With DFT-PBE, we obtain for a (110)-oriented fcc Ru surface (13.2 Å slab) (remark: doubtful: it includes the strain energy of another functional's geometry) a specific surface energy of 2.9 J m-2.
Calculations on a (001)-oriented cubic ReSTe surface (space group No. 216) (10.0 Å slab) with DFT-PBE (remark: doubtful: it includes the strain energy of another functional's geometry) yield a specific surface energy of 0.6 J m-2.
Calculations on a (110)-oriented orthorhombic TiCoCu2 surface (space group No. 47) (6.5 Å slab) with DFT-PBE yield a specific surface energy of 1.6 J m-2.
With DFT-PBE, we obtain for a (11-20)-oriented rhombohedral ScAlO3 surface (space group No. 148) (10.2 Å slab) a specific surface energy of 1.4 J m-2.
Calculations on a (001)-oriented monoclinic Al2Cu surface (space group No. 10) (6.5 Å slab) with r2SCAN+rVV10 (remark: doubtful: it includes the strain energy of another functional's geometry) yield a specific surface energy of 1.2 J m-2.
Calculations on a (110) slab of stishovite (SiO2) (8.9 Å slab) with DFT (LDA) (remark: doubtful: it includes the strain energy of another functional's geometry) yield a specific surface energy of 1.7 J m-2. Measurements on SiO2 (amorphous) find a mean surface energy of 0.26 J/m² (siloxane (Si-O-Si) surface).
Calculations on a (100)-oriented t-ZrO2 surface (7.2 Å slab) with DFT-PBEsol yield a specific surface energy of 1.1 J m-2. Experimentally, ZrO2 (tetragonal, P42/nmc) has a mean surface energy of 0.9 J/m² (powder, nanostructure, surface enthalpy, nanocrystalline, area from XRD crystallite size, oxide melt solution calorimetry).
Calculations on a (0001)-oriented dhcp Au surface (16.7 Å slab) with DFT-PBEsol yield a specific surface energy of 1.0 J m-2. Measurements on Au (fcc, Fm-3m) find a mean surface energy of 1.4 J/m².
With PET-OMat-S (machine-learned potential), we obtain for a (0001)-oriented trigonal LiAg2 surface (space group No. 164) (13.7 Å slab) a specific surface energy of 0.5 J m-2.
With DFT-r2SCAN, we obtain for a (010)-oriented orthorhombic TaNbP2 surface (space group No. 44) (10.0 Å slab) a specific surface energy of 2.8 J m-2.
With SevenNet-0+D3(BJ) (machine-learned potential), we obtain for a (001)-oriented monoclinic wolframite ScNbO4 surface (7.6 Å slab) a specific surface energy of 1.5 J m-2.
With non-SCC DFTB+LJ (tight binding), we obtain for the (11-20) surface of w-BN (space group P63mc) (7.6 Å film) a specific surface energy of 1.5 J m-2.
With DFT (LDA), we obtain for a (010)-oriented monoclinic Zn2CdHg3Te6 surface (space group No. 8) (6.7 Å slab) a specific surface energy of 0.4 J m-2.
With DFT-PBE, we obtain for a (11-20)-oriented hexagonal HfMoN2 surface (space group No. 187) (7.3 Å slab) a specific surface energy of 1.2 J m-2.
Calculations on a (100)-oriented monoclinic Ni2Cu5 surface (space group No. 12) (4.0 Å slab) with AM05 (remark: doubtful: it includes the strain energy of another functional's geometry) yield a specific surface energy of 2.6 J m-2.
Calculations on a (100)-oriented tetragonal AuTlSe2 surface (space group No. 119) (9.2 Å slab) with r2SCAN+rVV10 (remark: doubtful: it includes the strain energy of another functional's geometry) yield a specific surface energy of 0.2 J m-2.
Calculations on a (100)-oriented tetragonal Sr2MoRuO6 surface (space group No. 87) (8.4 Å slab) with MACE-MPA-0 (machine-learned potential) yield a specific surface energy of 1.1 J m-2.
Calculations on a (11-20)-oriented rhombohedral SnPbGe2 surface (space group No. 160) (6.7 Å slab) with DFT-PBE yield a specific surface energy of 0.5 J m-2.
Calculations on a (110)-oriented tetragonal CoAuAgGa surface (space group No. 99) (6.1 Å slab) with PET-OMat-S (machine-learned potential) yield a specific surface energy of 0.9 J m-2.
With PW91, we obtain for the (001) surface of rock-salt TiN (space group Fm-3m) (12.6 Å film) (remark: doubtful: it includes the strain energy of another functional's geometry) a specific surface energy of 1.2 J m-2.
With SCAN, we obtain for a (11-20)-oriented rhombohedral Pb4SnSeTe4 surface (space group No. 160) (9.1 Å slab) (remark: doubtful: it includes the strain energy of another functional's geometry) a specific surface energy of 0.2 J m-2.
With DFT-PBE, we obtain for a (001)-oriented tetragonal LiNiO2 surface (space group No. 141) (8.3 Å slab) a specific surface energy of 1.2 J m-2.
With PW91, we obtain for a (11-20)-oriented InN surface (9.0 Å slab) (remark: doubtful: it includes the strain energy of another functional's geometry) a specific surface energy of 1.3 J m-2.
With DFT-r2SCAN, we obtain for a (010)-oriented orthorhombic CoNiGeSi surface (space group No. 31) (15.8 Å slab) (remark: doubtful: it includes the strain energy of another functional's geometry) a specific surface energy of 2.4 J m-2.